First-principles data

Compound	System	Method	Remark	Result
amorphous Ga-Zn oxide (Ga:Zn = 1:1)	Ga atom (bonded to 4 O; 3.09 Å from the defect) at an O vacancy with one H 4.0 Å away (charge -1; as H on metal; the missing O was bonded to 2 Ga and 2 Zn; the metals nearest to the vacant site are Ga at 1.3 Å, Zn at 1.8 Å, Zn at 2.1 Å, Zn at 3.2 Å and Zn at 3.4 Å)	LAK on r2SCAN geometries	such values missed their lab check; a learned potential made the glass; metals trap two of the electrons	quadrupole coupling C_Q of ⁷¹Ga -13.8 MHz
amorphous oxide with a metal composition of In:Ga:Zn = 1:4:1	Ga atom (bonded to 4 O; 3.96 Å from the defect) at interstitial H (charge -1; as a hydroxyl; nearest metals Ga at 2.5 Å, Ga at 2.6 Å, In at 2.8 Å, Ga at 2.8 Å and Ga at 3.6 Å)	DFT (r2SCAN)	such values missed their lab check; a learned potential made the glass; metals trap two of the electrons, and in HSE06 such forms are almost never as stable as charge +1	quadrupole coupling C_Q of ⁷¹Ga -16.4 MHz; field-gradient asymmetry η 0.68
amorphous oxide with a metal composition of In:Ga:Zn = 3:1:1	Ga atom (bonded to 4 O at 1.87 to 1.89 Å), pristine structure from quench run 6	r2SCAN with semicore states	such values missed their lab check; a learned potential made the glass	quadrupole coupling C_Q of ⁷¹Ga -13.7 MHz
non-crystalline In-Ga oxide of metal composition In:Ga = 1:5	Ga atom (bonded to 5 O; 3.12 Å from the defect) at interstitial H (charge -1; as H on metal; nearest metals Ga at 1.6 Å, Ga at 1.7 Å, Ga at 2.7 Å, Ga at 3.1 Å and Ga at 3.1 Å)	LAK on r2SCAN geometries	such values missed their lab check; a learned potential made the glass; usually not the lowest form at this charge	quadrupole coupling C_Q of ⁷¹Ga -14.5 MHz